DFT results

We ran HSE06 on KNa2TlBrCl3 in Pm, No. 6 ((001) biaxial strain, ε = -1.5%) and found that its maximum distance from Br to its first-shell neighbors is 3.247 angstrom and its strain component in the direction normal to (001) is 1.306 %.
When Rb2ZrCl2Br4 in C2/m, No. 12 (ε_[010] = -2%, uniaxial) is calculated with r2SCAN, the maximum distance from Br to its first-shell neighbors is 2.638 angstrom and the ⟨ε⊥⟩ is 0.481 %.
We ran r2SCAN on K3F2Br in Immm, No. 71 and found that its maximum distance from Br to its first-shell neighbors is 3.474 angstrom.
When Rb2HOBr in P21/m (-1% uniaxial strain along [001]) is calculated with r2SCAN, the maximum distance from Br to its first-shell neighbors is 3.933 angstrom and the ⟨ε⊥⟩ is 0.314 %.
We ran HSE06+D3 on SBr in Aea2, No. 41 (at 2 GPa) and found that its maximum distance from Br to its first-shell neighbors is 2.231 angstrom and its volumetric change is -20.16 %.
When Ba2Br5 in Ibam, No. 72 ((001) biaxial strain, ε = -0.75%) is calculated with r2SCAN, the maximum distance from Br to its first-shell neighbors is 3.906 angstrom and the strain component in the direction normal to (001) is 0.296 %.
We ran r2SCAN on CsK2Br3 in Immm (at 4 GPa) and found that its maximum distance from Br to its first-shell neighbors is 3.406 angstrom and its volumetric change is -16.65 %.
When KTl2InBr4 in P2/m, No. 10 ((100) biaxial strain, ε = -0.8%) is calculated with r2SCAN, the maximum distance from Br to its first-shell neighbors is 3.355 angstrom and the strain component in the direction normal to (100) is 1.153 %.
We ran r2SCAN on Sr2OIBr in Ima2, No. 46 ((100) biaxial strain, ε = -0.75%) and found that its maximum distance from Br to its first-shell neighbors is 3.169 angstrom.
When K2CdBr2Cl2 in C2/m, No. 12 ((001) biaxial strain, ε = -0.75%) is calculated with HSE06, the maximum distance from Br to its first-shell neighbors is 2.869 angstrom and the strain component in the direction normal to (001) is 0.681 %.
We ran HSE06+D3 on ordered BBr0.5I2.5 in Pm, No. 6 (at 2 GPa) and found that its maximum distance from Br to its first-shell neighbors is 1.891 angstrom and its volumetric change is -22.72 %.
We ran r2SCAN+rVV10 on TlCdFBr2 in P21/m, No. 11 ((001) biaxial strain, ε = +0.5%) and found that its maximum distance from Br to its first-shell neighbors is 2.847 angstrom and its strain component in the direction normal to (001) is -0.374 %.
We ran HSE06 on CsLiSnBr4Cl2 in C2 (-1% biaxial strain in the (001) plane) and found that its maximum distance from Br to its first-shell neighbors is 2.798 angstrom and its strain component in the direction normal to (001) is 0.863 %.
We ran rVV10 on SbBr3 in P-1, No. 2 (at 3 GPa) and found that its maximum distance from Br to its first-shell neighbors is 2.836 angstrom and its volumetric change is -12.27 %.
We ran r2SCAN+D3(BJ) on ordered Ta0.5Nb0.5OBr2I in Cm, No. 8 (ε_[001] = +0.8%, uniaxial) and found that its maximum distance from Br to its first-shell neighbors is 2.445 angstrom and its ⟨ε⊥⟩ is -0.161 %.
We ran HSE06 on ordered FrMnBr0.5Cl2.5 in Amm2, No. 38 (ε_[100] = +2.4%, uniaxial) (remark: not the ground state) and found that its maximum distance from Br to its first-shell neighbors is 2.731 angstrom.